| Formula | Symmetry | Case | Method | Remark | E_f [eV atom⁻¹] |
|---|---|---|---|---|---|
| Sn2GeSe3 | P3m1, no. 156 | - | PET-OMAD-S (machine-learned potential) | - | -0.37 |
| HfCuKS3 | Cmcm, no. 63 | - | GGA-PBEsol | - | -1.33 |
| La2Fe2Al2C | C2/m | - | DFT-LDA | doubtful: it includes the strain energy of another functional's geometry | -0.31 |
| SnAlZr10Sb4 | I422, no. 97 | - | DFT-LDA | doubtful: it includes the strain energy of another functional's geometry | -0.73 |
| In7GaSe8 | Cm | sheet, 1 layer | MACE-MPA-0+D3(BJ) (machine-learned potential) | - | -0.45 |
| SrBaSH2 | C2/m, no. 12 | - | PET-MAD-S 1.6 (machine-learned potential) | - | -1.36 |
| Ni4Ru | Immm, no. 71 | - | SevenNet-0 (machine-learned potential) | - | 0.08 |
| Cu2NiPt | I-4m2, no. 119 | - | GGA-PBEsol | - | -0.06 |
| TiTaAl4 | Cmcm | - | r2SCAN+SOC | - | -0.39 |
| InCd4Rh6Mn | Amm2, no. 38 | - | GGA-PBEsol | - | -0.11 |
| LiBiZr2O6 | R3 | - | r²SCAN | - | -2.81 |
| NiYGeSi | Cmcm, no. 63 | - | r²SCAN | - | -0.86 |
| HfZrRuSi2 | C2/m | - | HSE | doubtful: it includes the strain energy of another functional's geometry | -1.05 |
| TaRh2 | I41/amd | - | PET-OMat-S (machine-learned potential) | - | -0.59 |
| SrPt2InSb | P21/m | - | r2SCAN+SOC | doubtful: it includes the strain energy of another functional's geometry | -0.84 |
| Zn4HgS4Se | Imm2, no. 44 | - | PBEsol+D3(BJ) | doubtful: it includes the strain energy of another functional's geometry | -0.67 |
| SnCdRb2 | Cmcm, no. 63 | - | GGA-PBEsol | - | -0.20 |
| La2BaSe3 | P-3m1, no. 164 | - | AM05 | doubtful: it includes the strain energy of another functional's geometry | -2.05 |
| Mg6ZnIn2 | P-62m | - | rev-vdW-DF2 | doubtful: it includes the strain energy of another functional's geometry | -0.10 |
| LuY4P5 | I4/m, no. 87 | - | DFT-LDA | doubtful: it includes the strain energy of another functional's geometry | -1.67 |
| In3Ga2NiLu3 | P-62m, no. 189 | - | HSE | doubtful: it includes the strain energy of another functional's geometry | -0.63 |
| AlMoTiC | P6_3mc, no. 186 | - | r2SCAN+SOC | doubtful: it includes the strain energy of another functional's geometry | -0.59 |
| In4PdY5 | P4/mmm, no. 123 | - | r²SCAN | - | -0.68 |
| In2Ni3 | P6_3/mmc, no. 194 | - | r²SCAN | - | -0.15 |